{"compound": "Sr3Ga3Ge2TaO14", "space_group": "P321, No. 150", "system": "neutral vacancy on the strontium sublattice (VSr), 46-atom cell, from the pure elements", "method": "GAM", "remark": "doubtful: it includes the strain energy of another functional's geometry", "defect formation energy [eV]": 9.54}
{"compound": "HfTeSe4", "system": "S substituting for Se (next to 2 Hf and 1 Te) in a sheet, 1 in 24", "method": "HISS", "electron affinity [eV]": 4.56}
{"compound": "phi-AgIn2", "system": "substitutional vanadium on the indium site, 1 in 16", "method": "PBEsol+DMFT", "maximum long-time d-shell magnetic moment in the paramagnetic phase [Bohr magnetons]": 3.435, "largest equal-time local magnetic moment of any d shell [Bohr magnetons]": 3.594}
{"compound": "CdZn6O7", "space_group": "Imm2, No. 44", "system": "substitutional copper on the zinc site (CuZn) (site 3 of 3), 1 in 12", "method": "HSE06", "remark": "doubtful: it includes the strain energy of another functional's geometry", "energy of substitution [eV]": 2.20}
{"compound": "Hf3NbAl2C2", "space_group": "P3m1, No. 156", "system": "substitutional lead on the aluminum site (PbAl) (next to 6 Al, 3 Hf and 3 Nb), 1 in 8", "method": "MS-B86bl", "remark": "doubtful: it includes the strain energy of another functional's geometry", "energy of substitution [eV]": 0.26}
{"compound": "HfTi3N4", "space_group": "I4/mmm, No. 139", "system": "neutral vacancy on the nitrogen sublattice (VN) (next to 2 Hf and 4 Ti), 32-atom cell", "method": "r2SCAN", "avg. 1NN radial relaxation around the defect (+ outward, − inward) [angstrom]": 0.033, "max. displacement of host atoms [angstrom]": 0.059}
{"compound": "Ge4Bi3InTe10", "space_group": "Pm, No. 6", "system": "neutral antisite germanium on the tellurium sublattice (GeTe) (site 10 of 10), 36-atom cell", "method": "HSEsol", "remark": "doubtful: the average over energy may be far from the value at the Fermi level itself, and can even change the other way", "average DOS within approximately ±0.4 eV of the Fermi level [states/eV per atom]": 0.220}
{"compound": "La2ScTiO6 (0 1 0)", "space_group": "P21/c, No. 14", "system": "11.3 Å film", "method": "HSE06", "electron affinity [eV]": 1.68}
{"compound": "CuAlSeTe (0 1 0)", "space_group": "Cc, No. 9", "system": "12.2 Å film", "method": "HSE06", "ionization potential [eV]": 5.85}
{"compound": "Pd14ZnAs", "space_group": "Amm2, No. 38", "system": "neutral antisite zinc on the palladium sublattice (ZnPd) (site 1 of 7), 32-atom cell, from the pure elements", "method": "optB88-vdW", "remark": "doubtful: it includes the strain energy of another functional's geometry", "defect formation energy [eV]": -1.50}
{"compound": "HfZr2C3", "system": "film with its surfaces parallel to the (10-10) planes, about 11 Å thick ({211} on the underlying cubic axes), with Si for the outermost C", "method": "r2SCAN", "average DOS within approximately ±0.2 eV of the Fermi level [states/eV per atom]": 0.351}
{"compound": "RuRhTe4", "space_group": "P21/c, No. 14", "system": "neutral vacancy on the ruthenium sublattice (VRu), 24-atom cell, from the pure elements", "method": "PBEsol", "defect formation energy [eV]": 0.93}
{"compound": "TiVRu", "space_group": "I4mm, No. 107", "system": "substitutional tungsten on the titanium site (W_Ti), 1 in 9", "method": "r2SCAN+SOC", "energy of substitution [eV]": 0.83}
{"compound": "Ag5Al3", "space_group": "P-4m2, No. 115", "method": "HSE06", "average DOS within approximately ±0.4 eV of the Fermi level [states/eV per atom]": 0.214}
{"compound": "Ti3Pt2NiSi3", "space_group": "P3m1, No. 156", "system": "neutral vacancy on the platinum sublattice (VPt) (site 2 of 2), 36-atom cell, from the pure elements", "method": "r2SCAN+rVV10", "defect formation energy [eV]": 3.32}
{"compound": "Sr2Au4Ga3Al", "space_group": "C222, No. 21", "system": "substitutional indium on the gold site (InAu) (site 3 of 3), 1 in 12", "method": "PBEsol", "average DOS within approximately ±0.4 eV of the Fermi level [states/eV per atom]": 0.419}